When the point defect Bi_As in alpha-arsenic telluride [C2/m] (4i Wyckoff site, 3 Te neighbours, mean distance 2.67 Å, chemical potentials set to the elemental phases) is calculated with rev-vdW-DF2 with HSE06 band edges (remark: not checked against measurements), the formation energy ΔEf with the Fermi level at the center of the bandgap is -0.38 eV and the thermodynamically stable charge state at EF = E_VBM + Eg/2 is 0.00 e. We ran HSE06 on the point defect Rh_Sc in cubic scandium oxide (substitutional 8a site bonded to 6 O, mean bond length at the site 2.12 Å, atoms exchanged with the pure elemental phases) (remark: a hybrid suits this metal reservoir poorly; not checked against measurements) and found that its formation energy ΔEf with the Fermi level at the center of the bandgap is 7.23 eV, its thermodynamically stable charge state at EF = E_VBM + Eg/2 is 0.00 e, its formation energy in the +4 charge state with the Fermi level at the valence band maximum is 4.75 eV, its formation energy in the +2 charge state with the Fermi level at the valence band maximum is 4.84 eV, its formation energy in the +1 charge state with the Fermi level at the valence band maximum is 5.57 eV and its formation energy in the 0 charge state with the Fermi level at the valence band maximum is 7.23 eV. When Rh on Cd's site in Mg3CdTe4 [P-43m] (an ordered alloy, with the pure elements as reservoirs) is calculated with HSE06 (remark: a hybrid suits this metal reservoir poorly; not checked against measurements), the formation energy ΔEf with the Fermi level at the center of the bandgap is 1.73 eV, the thermodynamically stable charge state at EF = E_VBM + Eg/2 is 0.00 e, the formation energy in the +1 charge state with the Fermi level at the valence band maximum is 1.42 eV, the formation energy in the 0 charge state with the Fermi level at the valence band maximum is 1.73 eV and the formation energy in the -1 charge state with the Fermi level at the valence band maximum is 3.48 eV. When Si on Mg's site in MgZn7Se8 [F-43m] (an ordered alloy, with the pure elements as reservoirs) is calculated with HSE06 (remark: not checked against measurements), the formation energy ΔEf with the Fermi level at the center of the bandgap is 2.88 eV, the thermodynamically stable charge state at EF = E_VBM + Eg/2 is 2 e, the formation energy in the +2 charge state with the Fermi level at the valence band maximum is 0.38 eV and the formation energy in the 0 charge state with the Fermi level at the valence band maximum is 4.15 eV. When the point defect N_i in ordered Mg0.5Zn0.5Se [P-4m2] (ordered alloy, chemical potentials referenced to the elemental phases) is calculated with rev-vdW-DF2 with HSE06 band edges (remark: a lower state may be missing; not checked against measurements), the formation energy ΔEf with the Fermi level at the center of the bandgap is 3.06 eV and the thermodynamically stable charge state at EF = E_VBM + Eg/2 is -1 e. We ran HSE06 on the point defect Mo_Ga in ordered Ga0.5Al0.5Sb [P-4m2] (ordered alloy, chemical potentials referenced to the elemental phases) (remark: a hybrid suits this metal reservoir poorly; not checked against measurements) and found that its formation energy ΔEf with the Fermi level at the center of the bandgap is 3.10 eV, its thermodynamically stable charge state at EF = E_VBM + Eg/2 is 0.00 e, its formation energy in the +1 charge state with the Fermi level at the valence band maximum is 2.62 eV, its formation energy in the 0 charge state with the Fermi level at the valence band maximum is 3.10 eV and its formation energy in the -1 charge state with the Fermi level at the valence band maximum is 3.95 eV. We ran HSE06 on Ni on Al's site in InAlP2 [P-4m2] (with the pure elements as reservoirs) (remark: a hybrid suits this metal reservoir poorly; not checked against measurements) and found that its formation energy ΔEf with the Fermi level at the center of the bandgap is 1.48 eV, its thermodynamically stable charge state at EF = E_VBM + Eg/2 is -1 e, its formation energy in the 0 charge state with the Fermi level at the valence band maximum is 2.34 eV, its formation energy in the -1 charge state with the Fermi level at the valence band maximum is 2.61 eV and its formation energy in the -2 charge state with the Fermi level at the valence band maximum is 4.38 eV. When the point defect Gd_Al in zinc-blende aluminum phosphide [F-43m] (each chemical potential set to the energy per atom of the pure element) is calculated with HSE06 (remark: the guest's 4f shell is frozen; not checked against measurements), the formation energy ΔEf with the Fermi level at the center of the bandgap is 0.25 eV, the thermodynamically stable charge state at EF = E_VBM + Eg/2 is 0.00 e, the formation energy in the +1 charge state with the Fermi level at the valence band maximum is 0.02 eV and the formation energy in the 0 charge state with the Fermi level at the valence band maximum is 0.25 eV. When the point defect Sc_Nb in ferroelectric lithium niobate (each chemical potential set to the energy per atom of the pure element) is calculated with HSE06 (remark: a hybrid suits this metal reservoir poorly; not checked against measurements), the formation energy ΔEf with the Fermi level at the center of the bandgap is 0.76 eV, the thermodynamically stable charge state at EF = E_VBM + Eg/2 is -2 e and the formation energy in the -2 charge state with the Fermi level at the valence band maximum is 5.89 eV. When the point defect C_i in ordered AlSb0.125As0.875 [F-43m] (ordered alloy, chemical potentials referenced to the elemental phases) is calculated with rev-vdW-DF2 with HSE06 band edges (remark: a lower state may be missing; not checked against measurements), the formation energy ΔEf with the Fermi level at the center of the bandgap is 4.01 eV and the thermodynamically stable charge state at EF = E_VBM + Eg/2 is 0.00 e. We ran rev-vdW-DF2 with HSE06 band edges on the point defect N_Se in orthorhombic antimony selenide (4c Wyckoff site, 3 Sb neighbors at an average of 2.87 Å, chemical potentials referenced to the elemental phases (Δμi = 0)) (remark: not checked against measurements) and found that its formation energy ΔEf with the Fermi level at the center of the bandgap is 2.02 eV and its thermodynamically stable charge state at EF = E_VBM + Eg/2 is -1 e. We ran rev-vdW-DF2 with HSE06 band edges on Ni on Hf's site in HfSiO4 [I41/amd] (with the pure elements as reservoirs) (remark: not checked against measurements) and found that its formation energy ΔEf with the Fermi level at the center of the bandgap is 9.35 eV and its thermodynamically stable charge state at EF = E_VBM + Eg/2 is -2 e.